Simulation summary

We ran optB86b-vdW on r2SCAN geometries on Al diffusing by the vacancy mechanism in ditantalum nitride (space group P-31m, no. 162) (substitutional on the Ta site, paired with V_Ta) (remark: the same calculation in r2SCAN missed its lab check) and found that its extrinsic diffusion activation energy (fixed vacancy concentration) is 3.33 eV.
We ran r2SCAN+rVV10 on the reaction Hf(NO3)4 → HfN3O9* + NO3* (in which further bonds part too) on pristine TiN(100) (in-plane cell area 1.16 nm²) (remark: not checked against measurements; other bonds change too) and found that its energy change of reaction from isolated reactants to adsorbed products is -8.18 eV.
When Si on N's site next to a vacancy of N in beta-Si3N4 (space group P63/m) (charge -3, spin 1/2, on the N site with 3 Si at a mean 1.74 Å and the N site with 3 Si at a mean 1.74 Å, about C1 symmetry, nucleus: Si with 4 N at 1.71 to 1.75 Å, 3.23 Å from the atom with the most spin) is calculated with PBEsol on HSE06 geometries, the net unpaired spin inside the atomic Voronoi polyhedron is 0.017 electrons.
When a surface Si atom (bonded to 3 Co and 2 Si, and to Cl and Mo of the adsorbate; 0.1 Å above the adsorbate-free surface's top heavy atom) beside reacted MoCl5 (split into Cl3Mo (on Co and Si), Cl (on Co and Si) and Cl (on Si)) on bare CoSi2(111), ending in a Si-Co-Si trilayer (coverage 0.91 per nm²) is calculated with RPBE ΔSCF on r2SCAN+rVV10 geometries (remark: its lab check passed, but had no case like this; other products may be lower), the Si 2p3/2 core-electron binding energy (CEBE) from EF on a scale anchored to one measured line is 99.74 eV and the XPS chemical shift of Si 2p3/2 from the substrate component is 0.25 eV.
When Si cluster model SiH₂(OH)-SiH₂SiH₃ undergoing Si-Si oxidation by aqueous peroxyacetic acid (3 extra explicit H2O, [etchant] = 1 M, multistep oxidation pathway) is calculated with B3LYP-D4/C-PCM (remark: this method missed its lab check), the ΔG at 25 °C from the lower to the upper of the two points defining the ωB97M-V barrier is 75.8 kJ/mol.
We ran HSE06 on r2SCAN geometries on an In atom (neighbours O at 2.07, 2.11, 2.22 and 2.36 Å; nearest metal Zn at 2.91 Å; 1.77 Å from the defect) with the most spin in its sphere at an O vacancy (charge +1; the missing O was bonded to 1 In and 3 Zn; nearest metals In at 1.8 Å, Zn at 2.2 Å, Zn at 2.4 Å, Zn at 2.5 Å and Ga at 3.5 Å) in amorphous InGaZnO4 (cooled at 270 K/ps) (remark: not checked against measurements; a learned potential made the glass; it may ionize in a larger cell; this method's Ga and In couplings were 30 to 70% too small in two measured radicals; the isotropic part lacks core polarization; this form is never the stable one in HSE06) and found that its isotropic hyperfine interaction with the indium-115 nucleus is 3631 MHz, its ¹¹⁵In hyperfine coupling tensor principal component (smallest in magnitude) is 3547 MHz, its second-strongest principal hyperfine coupling to the indium-115 nucleus is 3554 MHz and its ¹¹⁵In hyperfine interaction along the principal axis of strongest coupling is 3793 MHz.
When an interstitial Sr in fluorinated silica glass (SiOF) containing 7% F (ensemble mean over amorphous models, lowest-energy site in each) is calculated with PBEsol on r2SCAN geometries (remark: not checked against measurements; the glass is a bond-switching model), the transition level ε(2+/0) measured from the VBM is 3.69 eV.
We ran LC-ωPBE-D3(BJ)/SMD//B3LYP-D4 on the aqueous cleavage of the Si-F bond of SiH(SiH3)2-F (a cluster model of silicon after a halogen's etch) by water (helped by HF) (3 further explicit waters, etchant at 1 mol/L, direct path with no adduct) (remark: this method missed its lab check) and found that its reactant-complex free energy at 25 °C, referenced to the free reactants is 27.9 kJ/mol, its Gibbs energy of activation Δ‡G with respect to the separate reactants (Si-O forms as Si-F breaks, transfer of 5 H, T = 25 °C) is 62.9 kJ/mol and its free energy of the product complex with respect to the isolated reactants at 25 °C is 41.8 kJ/mol.
When an In atom (bonded to 6 O at 2.09 to 2.29 Å) in amorphous 4:2:3 indium-gallium-zinc oxide (quenched, defect-free, sample ID 5) is calculated with LAK on r2SCAN geometries (remark: such values missed their lab check, which had only other elements; a learned potential made the glass; the sign means little, as η is near 1), the QCC C_Q for In-115 is 193 MHz.
When an O atom (bonded to 4 In at 2.11 to 2.21 Å) in amorphous 4:1:1 indium-gallium-zinc oxide (quenched, defect-free, sample ID 1) is calculated with r2SCAN (remark: such values missed their lab check; a learned potential made the glass), the ¹⁷O NMR quadrupolar coupling parameter C_Q is -1.53 MHz and the quadrupolar asymmetry parameter ηQ is 0.70.
When a Zr atom (in Cl2HOZr; bonded to O and 2 Cl, and to 2 O of the surface) of the adsorbed product of the step O-ZrCl3* + H2O → O-ZrCl2(OH)* + HCl (earlier: ZrCl4 binds at O-H and loses Cl as HCl) on α-cristobalite SiO2(101) with 4.9 single silanols per nm² (coverage 0.61 per nm²) is calculated with PBEsol ΔSCF on r2SCAN+rVV10 geometries (remark: not checked against measurements; the product may have lower forms; less sure for a transition metal in a compound), the zirconium 3d5/2 core-electron binding energy shift (ΔCEBE) from Zr bonded to 4 Cl in gaseous ZrCl₄ is -1.42 eV.
When Ag₈Ca₃ (space group Im-3m, no. 229) (structure optimized with r2SCAN) is calculated with HSE06 + Boltzmann transport with a constant mean free path (remark: the same calculation in r2SCAN missed its lab check), the apparent charge-carrier density from the modulus of the mean Hall constant at 295 K is 1.76 ×10²² cm⁻³ and the Hall mobility per nanometre of carrier mean free path (T = 295 K) is 1.79 cm² V⁻¹ s⁻¹.
When the reaction W((CH3)3CN)2* → W((CH3)3CN)* + (CH3)3CN* on Si-terminated tetragonal WSi2(112) is calculated with harmonic transition-state theory on optB88-vdW//rev-vdW-DF2 (remark: the same calculation in rev-vdW-DF2 missed its lab check on barriers; a much lower path may exist), the decadic logarithm of the forward rate coefficient in s⁻¹ at 200 °C is -5.3, the decadic logarithm of the forward rate coefficient in s⁻¹ at 300 °C is -2.1, the decadic logarithm of the forward rate coefficient in s⁻¹ at 400 °C is 0.2 and the log10 kb (s⁻¹ per site, unit coverages) at 300 °C is -1.5.
When the Hᵢ-Hᵢ associate in polar orthorhombic hafnia (space group Pca2₁, no. 29) (charge 0, C1 symmetry, atom: one of the defect's two H, with 1 H and 3 Hf as neighbours) is calculated with r2SCAN, the largest wavenumber from the one-atom partial Hessian (rest of the lattice frozen) is 3015 cm^-1, the single-atom vibrational frequency along the axis of intermediate stiffness with all other atoms frozen is 924 cm^-1 and the lowest principal Einstein frequency of the atom with the rest of the lattice held fixed is 591 cm^-1.
We ran PBE0-D3(BJ)//ωB97X-D3(BJ) on the gas-phase dissociative electron attachment e⁻ + AlF2I → AlFI⁻ + F (remark: not checked against measurements) and found that its Eth (thermochemical, 0 K) is 3.95 eV.
We ran HSE06 on Mg on Al's site in alpha-Al2O3 (space group R-3c) (charge 0, spin 1/2, about C1 symmetry, nucleus: Al with 6 O at 1.83 to 2.05 Å, 2.05 Å from the atom with the most spin) and found that its quadrupole coupling constant CQ(²⁷Al) is 3.44 MHz, its electric field gradient asymmetry parameter is 0.65, its net unpaired spin inside the atomic Voronoi polyhedron is -0.005 electrons, its s-projected spin magnetization within the atom's PAW sphere is -0.001 electrons, its local p-channel spin population (PAW-sphere projection) is -0.002 electrons and its d-orbital spin population in the atom's PAW sphere is -0.001 electrons.
When SnNiLa (space group Pnma, no. 62) (r²SCAN geometry, b < c < a setting) is calculated with PBEsol + Boltzmann transport with a constant mean free path (remark: not checked against measurements), the three-axis-averaged transverse orbital Δρ/ρ(0) at Bℓ = 100 T nm (ℓ the mean free path) is 2.7 %, the three-axis-averaged transverse orbital Δρ/ρ(0) at Bℓ = 1000 T nm (ℓ the mean free path) is 64 %, the longitudinal orbital magnetoresistance Δρ/ρ at Bℓ = 100 T nm, averaged over three axes is 1.4 % and the longitudinal orbital magnetoresistance Δρ/ρ at Bℓ = 1000 T nm, averaged over three axes is 27 %.
We ran PBEsol on ZrO₂:Y (Pca2₁, 6.25% cation-site substitution, 1.56% of O sites vacant for charge balance) ((001) film, +2% biaxial strain, one Zr₃₀Y₂O₆₃ SQS, lowest-barrier unconstrained switching path found, 32 f.u.) (remark: not checked against measurements; the path passes a structure below both polar states) and found that its switching barrier Eb is 9.3 meV per formula unit.
When Hᵢ in cubic aluminum phosphide is calculated with r2SCAN with HSE06 band edges, the highest thermodynamically stable charge state is 1 e and the lowest stable net charge is -1 e.
We ran r2SCAN+rVV10 on the etch reaction Cu(s) + HCl(g) + NH3(g) → CuCl(NH3)(g) + 0.5 H2(g) of solid copper (space group Fm-3m) and found that its net reaction energy per atom removed is 0.38 eV.
When Zn₁₁Y₃ (space group Immm, no. 71) (r2SCAN-optimized geometry with lattice parameters a < b < c) is calculated with LAK, the (ρ₀λ)_a, constant mean free path is 11.8 ×10⁻¹⁶ Ω m², the ρλ along the b axis at constant λ is 21.7 ×10⁻¹⁶ Ω m², the c-axis ρ₀λ figure of merit in the constant-mean-free-path approximation is 18.9 ×10⁻¹⁶ Ω m² and the ρ0λ from the directionally averaged conductivity in the constant-mean-free-path approximation is 16.3 ×10⁻¹⁶ Ω m².
When the second transition state in the aqueous cleavage of the Si-O bond of Si(CH2SiH3)(OH)2-OSiH3 (a cluster model of a low-k film or a silane's monolayer) by HF with H3O⁺ (3 further explicit waters, etchant at 1 mol/L, its parts already together, associative path; at this point: H transfer) is calculated with ωB97M-V/SMD//B3LYP-D4, the Si(central)–O(leaving) Wiberg index is 0.71, the IAO charge on the central Si atom is 1.83 e and the leaving-oxygen IAO charge is -1.01 e.
When an In atom (neighbours O at 2.10, 2.12, 2.16, 2.26 and 2.31 Å; nearest metal Ga at 3.10 Å; 2.56 Å from the defect) at interstitial H (charge +1; as a hydroxyl; nearest metals Ga at 2.4 Å, In at 2.6 Å, In at 2.7 Å, In at 2.8 Å and In at 3.1 Å) in amorphous 2:1:3 indium-gallium-zinc oxide is calculated with r2SCAN ΔSCF (remark: not checked against measurements; a learned potential made the glass; without the cell's charged background, about 0.2 eV higher per unit of positive charge), the In 3d chemical shift in binding energy, referenced to the average of all In sites in the defect-free film is 0.55 eV.
When the reaction Si2H6(g) → Si2H5* + H* (dissociative adsorption) at the two atoms of one dimer (bare Si and bare Si) on otherwise Cl-covered Si(001)-2×1 (2.36 nm² cell) is calculated with transition-state theory on rev-vdW-DF2//r2SCAN+rVV10 (remark: r2SCAN+rVV10 missed its lab check on barriers), the decadic logarithm of the rate per available site in 1/s, from the gas phase over the barrier, at 1 Torr and 400 °C is 3.7, the decadic logarithm of the rate per available site in 1/s, from the gas phase over the barrier, at 1 Torr and 600 °C is 3.2, the decadic logarithm of the rate per available site in 1/s, from the gas phase over the barrier, at 1 Torr and 800 °C is 3.0, the decadic logarithm of the rate per available site in 1/s, from the gas phase over the barrier, at 1 Torr and 1000 °C is 2.9, the log10 k_ads→TS (k in s⁻¹) at 400 °C is 10.2 and the log10 k_ads→TS (k in s⁻¹) at 600 °C is 10.7.